First-principles data

When Ba2 In3 Pd2 [C2/m, No. 12] is calculated with r²SCAN, the partial DOS of Ba 5d states at EF per eV and Ba atom is 0.52, the partial DOS of Pd 4d states at EF per eV and Pd atom is 0.22, the partial DOS of In 5s states at EF per eV and In atom is 0.048 and the partial DOS of In 5p states at EF per eV and In atom is 0.60.
We ran r²SCAN on Cu1 Ga1 Mg4 [C2/c, No. 15] and found that its resistivity × MFP, worst axis is 16.0 ×10⁻¹⁶ Ω m².
When F2 Mn2 O1 Ra2 Se2 [I4/mmm, No. 139] is calculated with r2SCAN shifted to the HSE06 gap, the no(589 nm) is 2.29 and the refractive index nc at 589 nm is 2.18.
We ran r²SCAN on tetragonal lanthanum oxyfluoride and found that its electron effective mass mn* (density of states) is 9.2 m0, its effective DOS Nc (T = 300 K) is 7e+20 cm^-3, its splitting between the lowest and second-lowest conduction bands is 0.00 eV, its hole eff. mass is 2.5 m0, its hole density-of-states effective mass is 8.1 m0 and its 300 K effective density of valence-band states NV is 5.8e+20 cm^-3.
We ran HSE on NASICON-type lithium zirconium phosphate [R-3c, No. 167] and found that its theoretical minimum vertical gap between the valence and conduction bands is 6.15 eV and its theoretical Eg^SOC is 6.15 eV.
When Cs2 Ge1 O12 W3 [C2, No. 5] is calculated with r²SCAN, the Vzz(Cs) is -2.34 ×10²¹ V/m², the asymmetry parameter of the electric field gradient at Cs is 0.39, the magnitude of the Cs quadrupole coupling constant is 0.194 MHz, the frequency of the uppermost Cs NQR line is 0.041 MHz, the Vzz(Ge) is -1.41 ×10²¹ V/m² and the asymmetry parameter of the electric field gradient at Ge is 0.12.
When Ag3 Al2 Au8 [P2/m, No. 10] is calculated with r²SCAN, the interband imaginary permittivity ε″ at 3 eV is 4.9 and the interband imaginary permittivity ε″ at 5 eV is 4.3.
When Li4 O4 Po1 [Cmcm, No. 63] is calculated with r²SCAN, the electron effective mass mn* (density of states) is 2.1 m0, the effective DOS Nc (T = 300 K) is 7.9e+19 cm^-3, the splitting between the lowest and second-lowest conduction bands is 0.20 eV, the hole eff. mass is 1.8 m0, the hole density-of-states effective mass is 1.8 m0 and the 300 K effective density of valence-band states NV is 6.2e+19 cm^-3.
We ran r2SCAN+rVV10 shifted to the HSE06 gap on Br2 Cl4 Se1 Tl2 [I4/mmm, No. 139] and found that its no(589 nm) is 2.54 and its refractive index nc at 589 nm is 2.81.
We ran r²SCAN on LaTa2Ru3 [P4/mmm] and found that its reflectance dip wavelength is 490 nm and its reflectivity at the dip is 52 %.
When Fe1 Ge1 Sc1 [P-62m, No. 189] is calculated with r²SCAN, the closest Fe–Ge contact distance is 2.47 Å and the closest Sc–Ge contact distance is 2.75 Å.
We ran r²SCAN on Bi2 Ni1 Y1 [P4/nmm, No. 129] and found that its E_form is -0.5 eV per atom.
When C16H14N4 [P-1, No. 2] is calculated with HSE, the theoretical bandgap energy is 3.4 eV.
When Ca2PbUO6 [R3] is calculated with HSE, the theoretical bandgap energy is 3.1 eV.
We ran r2SCAN+rVV10 on ZrSe2S [P21/m] and found that its single-crystal elastic constant C46 is 1.6 GPa.
When Al12 Ga17 [I-43m, No. 217] is calculated with r²SCAN, the average Bader volume per Ga atom is 19.3 Å³ and the average Bader volume per Al atom is 14.5 Å³.